At the PET-OMAD-S+D3(BJ) (machine-learned potential) level, GeGaSbSe (P3m1) (remark: doubtful: it relaxed to a cell whose proportions differ from the given one's by over 8%) shows an average volume per atom of 24.8 Å³/atom.

At the r²SCAN level, Al₃Pt₂ (P3̄m1) shows an average volume per atom of 15.9 Å³/atom.

According to PBEsol, Ta₃NbMn₂ (P4/mmm) has an average volume per atom of 15.1 Å³/atom.

At the HSE06 level, Rb₆TaNbSe₆Te₂ (Cm) shows an average volume per atom of 39.1 Å³/atom.